Computed values

Q: What does hybrid DFT (HSE06) give for the (110) surface of ScInN2 in P4/mmm (4.6 Å film)?
A: The theoretical minimum direct band gap is 1.337 eV.

Task: estimate the rev-vdW-DF2 result for a two-dimensional (2D) nanosheet of GaAlO₃ in R3m (2 layers thick).
Answer: energy of cleavage 0.91 J/m^2

Task: estimate the DFT-PBEsol result for the (110) surface of zinc-blende GaAs in F-43m (8.0 Å film).
Answer: surface energy σ 0.68 J/m^2
When it is measured, the surface energy is 0.86 J/m² (zinc-blende, (110) face).

Q: What does DFT-PBE give for Co substituting for Cr (next to 12 Cr and 2 P) in Cr3P in I-4 (4.17% Co) (remark: doubtful)?
A: The volumetric strain based on volume per atom is -0.359 %.

Task: estimate the DFT-PBE result for the Cd₄SSeTe₂ (010) surface in Cm (6.6-Å-thick slab).
Answer: ionization energy 5.43 eV

Q: What does DFT-PBE give for the (110) surface of HfSiO4 in F-43m (5.9 Å film)?
A: The theoretical minimum direct band gap is 4.529 eV.

Task: estimate the DFT-PBE result for the NiAl (101̄1) surface in P6/mmm (7.6-Å-thick slab) (remark: doubtful: it includes the strain energy of another functional's geometry).
Answer: surface energy σ 2.46 J/m^2

Q: What does DFT-PBEsol give for Y on the Sc site (site 3 of 3) in Sc₃InGaN₅ in Cm (site fraction 1/9)?
A: The substitution energy is 0.72 eV.

Q: What does DFT-PBEsol give for the α-Zr (112̄0) surface in P6₃/mmc (11.1-Å-thick slab)?
A: The electronic DOS in a window of about ±0.2 eV centered on the Fermi energy is 1.125 states/eV per atom.

Q: What does DFT-PBEsol give for C15 ScIr₂ in Fd3̄m?
A: The electronic DOS in a window of about ±0.4 eV centered on the Fermi energy is 0.751 states/eV per atom.

Q: What does SevenNet-l3i5+D3(BJ) (machine-learned potential) give for In₄TeSeS₂ in Cm?
A: The G_Hill is 11.12 GPa and the VRH Young's modulus is 29.36 GPa.

Q: What does DFT (r2SCAN) give for a (100)-cut slab of Ti₂BC (approximately 9 Å thick, indexed in the ordered unit cell, with Hf on the outermost Ti sites)?
A: The electronic DOS in a window of about ±0.2 eV centered on the Fermi energy is 0.361 states/eV per atom.

Task: estimate the DFT (r2SCAN) result for a two-dimensional (2D) nanosheet of TbLaTe₆ in Amm2 (1L) (remark: not the ground state; doubtful).
Answer: electronic DOS in a window of about ±0.2 eV centered on the Fermi energy 0.267 states/eV per atom and spin polarization P close to the Fermi level -22.35 %

Task: estimate the DFT-PBE result for C on the N site (site 2 of 2) in TaNbN in P31m (site fraction 1/9).
Answer: a-axis lattice constant 5.328 angstrom, c 4.966 angstrom, mean dopant–neighbour distance over the 6 closest atoms 2.167 angstrom and volumetric strain based on volume per atom 0.383 %

Task: estimate the DFT-PBEsol result for the TiGeSi (001) surface in P2/c (8.6-Å-thick slab).
Answer: mean NN distance 2.526 angstrom, vertical distance between the film's topmost and bottommost nuclei 6.920 angstrom and shortest interatomic distance 2.432 angstrom

Q: What does DFT-PBE give for the rutile-type VF₂ (001) surface (4.9-Å-thick slab)?
A: The highest spin moment of any atom is 2.634 μB.